Relaxed structures from a DFT study of Co on Ti's site in TiO2 (P42/mnm)

They can include metastable forms, forms that only their symmetry keeps from distorting, and reference structures, such as a clean host or a free molecule. Many lattices were held, and may come from another functional. Learned potentials proposed many of the starting structures, and made any amorphous part.

A supercell with the defect (1 Co, 96 O and 47 Ti atoms, net moment 1 μB), relaxed in HSE06:
144
Lattice="0 9.1924 8.8595 9.1924 0 -8.8595 0 9.1924 -8.8595" pbc="T T T"
O 7.792 7.791 -14.75
Ti 9.088 9.218 -14.806
O 8.295 5.486 -13.283
Ti 6.919 6.905 -13.262
O 8.298 10.081 -13.297
O 7.783 7.783 -11.813
Ti 4.518 9.161 -11.809
O 6.003 10.596 -11.81
O 7.788 12.384 -11.809
Ti 9.133 13.778 -11.814
O 8.304 5.488 -10.337
Ti 6.883 6.94 -10.329
O 5.49 8.296 -10.335
O 3.689 10.076 -10.333
O 8.297 10.087 -10.333
Ti 6.926 11.447 -10.338
O 5.483 12.895 -10.33
O 8.307 14.689 -10.337
O 7.784 3.188 -8.859
Ti 4.613 4.607 -8.853
O 6 5.998 -8.859
O 3.19 7.781 -8.86
O 7.789 7.788 -8.861
Ti 4.62 9.234 -8.854
Ti 9.19 9.186 -8.855
O 1.333 10.523 -8.856
O 5.996 10.594 -8.862
O 7.79 12.386 -8.86
Ti 4.484 13.671 -8.861
Ti 9.182 13.792 -8.851
O 8.308 0.867 -7.429
Ti 6.841 2.326 -7.402
O 5.492 3.696 -7.386
O 3.707 5.489 -7.381
O 8.299 5.487 -7.385
Ti 6.918 6.865 -7.372
Ti 2.256 6.988 -7.411
O 0.869 8.314 -7.425
O 5.489 8.301 -7.382
O 3.689 10.079 -7.389
O 8.302 10.086 -7.384
Ti 2.22 11.381 -7.366
Ti 6.902 11.535 -7.361
O 5.485 12.89 -7.394
O 8.306 14.688 -7.386
Ti 6.879 16.04 -7.367
O 6.008 1.395 -5.91
O 3.195 3.193 -5.907
O 7.795 3.179 -5.915
Ti 9.166 4.513 -5.902
Ti 4.554 4.675 -5.901
O 1.393 6.012 -5.907
O 6.002 5.999 -5.91
O 3.176 7.8 -5.913
O 7.788 7.782 -5.907
Ti 4.65 9.189 -5.907
O 1.396 10.586 -5.9
O 5.999 10.596 -5.909
O 3.184 12.371 -5.914
O 7.786 12.384 -5.91
Ti 4.56 13.81 -5.918
O 6.006 15.195 -5.92
O 3.706 0.894 -4.431
Ti 6.815 2.276 -4.424
Ti 2.353 2.352 -4.427
O 0.903 3.707 -4.436
O 5.491 3.7 -4.42
O 3.707 5.496 -4.429
O 8.294 5.482 -4.43
Ti 2.291 6.938 -4.441
Ti 6.929 6.933 -4.44
O 0.898 8.298 -4.429
O 5.491 8.294 -4.437
O 3.708 10.092 -4.425
O 8.302 10.092 -4.434
Ti 2.35 11.527 -4.433
Ti 6.94 11.482 -4.415
O 0.895 12.894 -4.43
O 5.496 12.895 -4.43
O 3.7 14.679 -4.44
Ti 2.267 16.016 -4.43
O 5.482 17.482 -4.429
O 1.405 5.997 -2.952
O 3.194 7.784 -2.952
O 7.801 7.798 -2.972
Ti 0.075 9.217 -2.981
O 1.404 10.596 -2.951
O 6.015 10.584 -2.954
O 3.195 12.384 -2.955
Ti 4.686 13.75 -2.952
O 6 15.191 -2.951
O 3.174 3.176 -2.941
Ti -0.001 4.648 -2.948
Ti 4.681 4.635 -2.93
O 6.01 6.009 -2.94
Ti 4.612 9.257 -2.946
O 7.802 12.366 -2.948
O 1.399 15.199 -2.95
O 3.182 16.985 -2.946
Ti 2.225 2.267 -1.521
O 0.889 3.688 -1.471
O 3.704 5.485 -1.469
Ti 2.334 6.91 -1.494
O 0.898 8.298 -1.478
O 5.503 8.307 -1.476
O 3.709 10.085 -1.479
Ti 2.278 11.531 -1.467
O 0.897 12.893 -1.477
O 5.494 12.895 -1.479
O 3.7 14.681 -1.474
Ti 2.337 16.022 -1.454
Ti 6.897 6.932 -1.442
O 8.32 10.062 -1.436
Ti 6.988 11.451 -1.446
O 0.873 17.502 -1.431
O 3.161 3.159 -0.001
Ti 0.037 4.629 0.001
O 1.404 5.994 0
O 6.056 6.055 -0.004
O 3.197 7.788 -0.002
O 7.865 7.863 -0.008
Ti 4.595 9.188 -0.001
Co 9.174 9.172 -0.001
O 1.406 10.596 -0.001
O 5.999 10.598 -0.003
O 3.192 12.381 -0.002
O 1.408 15.188 0.002
O 0.887 3.686 1.474
O 3.701 5.478 1.47
Ti 2.263 6.923 1.484
O 0.897 8.294 1.47
O 5.496 8.302 1.477
O 3.703 10.088 1.474
Ti 2.323 11.459 1.466
O 0.896 12.898 1.478
O 3.193 7.787 2.947
O 1.407 10.593 2.946
O 1.407 6.001 2.95
Ti 4.591 9.132 2.961
Ti 0.018 9.266 2.979
Ti 0.072 13.798 2.952
O 0.895 8.297 4.437
O 1.397 10.587 5.897
Ti 0.057 9.114 5.954

A supercell with the defect (1 Co, 96 O and 47 Ti atoms, net moment 5 μB), relaxed in HSE06:
144
Lattice="0 9.1924 8.8595 9.1924 0 -8.8595 0 9.1924 -8.8595" pbc="T T T"
O 7.782 7.792 -14.762
O 8.295 10.087 -13.288
Ti 6.902 11.473 -13.274
Ti 9.146 9.172 -11.867
O 7.785 7.79 -11.808
Ti 4.54 9.142 -11.82
O 6.006 10.601 -11.815
O 7.788 12.386 -11.814
Ti 9.165 13.778 -11.818
Ti 6.872 6.841 -10.377
O 8.291 5.49 -10.337
O 5.484 8.296 -10.334
O 3.706 10.088 -10.338
O 8.292 10.084 -10.335
Ti 6.826 11.487 -10.337
O 5.488 12.893 -10.335
O 8.298 14.681 -10.339
O 7.787 3.187 -8.871
O 5.996 6.009 -8.857
O 3.188 7.791 -8.852
O 7.79 7.792 -8.854
Ti 4.597 9.133 -8.86
Ti 9.135 9.17 -8.925
O 6 10.598 -8.853
O 3.2 12.392 -8.856
O 7.786 12.385 -8.853
Ti 9.182 13.712 -8.855
O 5.995 15.185 -8.856
O 8.309 0.888 -7.398
Ti 7.002 2.248 -7.407
O 5.486 3.714 -7.386
O 3.705 5.49 -7.365
O 8.296 5.494 -7.381
Ti 2.253 6.918 -7.379
Ti 6.884 6.88 -7.422
O 5.49 8.298 -7.383
O 3.704 10.085 -7.374
O 8.297 10.088 -7.39
Ti 2.269 11.473 -7.435
Ti 6.865 11.485 -7.371
O 5.495 12.885 -7.379
O 8.298 14.679 -7.374
Ti 6.895 16.094 -7.428
O 0.923 8.268 -7.325
O 6.006 1.4 -5.909
O 3.193 3.196 -5.894
O 7.796 3.189 -5.912
Ti 4.688 4.548 -5.949
Ti 9.156 4.616 -5.912
O 1.414 5.987 -5.89
O 6.006 6.009 -5.893
O 3.207 7.782 -5.889
O 7.793 7.798 -5.902
Ti 0.041 9.133 -5.922
Ti 4.55 9.212 -5.91
O 1.4 10.602 -5.905
O 6.01 10.594 -5.897
O 3.198 12.391 -5.892
O 7.792 12.378 -5.897
Ti 4.646 13.72 -5.924
Ti 9.151 13.803 -5.91
O 5.995 15.187 -5.898
Ti 2.323 2.38 -4.453
Ti 6.898 6.967 -4.47
Ti 2.272 11.52 -4.479
Ti 2.331 16.023 -4.458
Ti 6.862 16.093 -4.475
O 0.892 3.699 -4.42
O 5.502 3.699 -4.429
O 3.707 5.491 -4.412
O 8.304 5.498 -4.429
Ti 2.355 6.822 -4.439
O 0.886 8.302 -4.429
O 5.5 8.306 -4.419
O 3.704 10.088 -4.427
O 8.315 10.078 -4.425
Ti 6.969 11.412 -4.411
O 0.892 12.896 -4.429
O 5.481 12.901 -4.416
O 3.698 14.684 -4.429
O 8.295 14.68 -4.428
O 5.486 17.489 -4.43
O 3.191 3.185 -2.961
Ti 0.001 4.597 -2.952
Ti 4.653 4.651 -2.967
O 6.004 5.999 -2.955
Ti 4.592 9.198 -2.953
Ti 4.545 13.772 -2.994
O 1.399 15.197 -2.953
O 5.989 15.195 -2.951
O 3.185 16.987 -2.952
O 1.403 6.004 -2.945
O 3.192 7.792 -2.945
O 7.799 7.819 -2.931
O 1.402 10.597 -2.95
O 6.007 10.598 -2.937
O 3.188 12.394 -2.947
O 7.79 12.38 -2.938
Ti 2.336 2.276 -1.492
O 0.897 3.715 -1.477
O 3.705 5.493 -1.478
Ti 2.275 6.938 -1.494
Ti 6.946 6.889 -1.483
O 0.894 8.297 -1.475
O 5.485 8.302 -1.476
O 3.7 10.092 -1.477
O 8.274 10.116 -1.47
Ti 2.272 11.44 -1.519
Ti 6.763 11.634 -1.465
O 0.888 12.892 -1.475
O 5.462 12.927 -1.475
O 3.681 14.696 -1.475
Ti 2.244 16.065 -1.464
O 0.886 17.49 -1.468
O 1.428 1.43 -0.003
Ti 0.071 4.62 -0.009
Ti 4.55 4.64 -0.023
O 1.404 6.002 -0.002
O 3.195 7.791 0
O 7.763 7.766 -0.003
Ti 4.632 9.177 -0.008
O 1.404 10.598 0.001
O 6.004 10.601 -0.012
O 3.187 12.395 0.007
Ti 4.473 13.821 0.025
O 1.403 15.196 0.008
Ti 2.287 11.459 1.444
O 0.893 3.708 1.474
O 3.707 5.489 1.475
Ti 2.343 6.916 1.485
O 0.9 8.3 1.472
O 5.489 8.303 1.474
O 3.703 10.093 1.478
O 0.89 12.892 1.477
Ti 0.029 9.218 2.855
O 1.411 5.997 2.953
O 3.196 7.779 2.952
Ti 4.613 9.257 2.954
O 1.402 10.597 2.951
O 0.917 8.285 4.403
O 3.698 10.084 4.429
Ti 0.135 9.119 5.809
O 1.375 10.584 5.94
Co 0.013 9.184 8.84
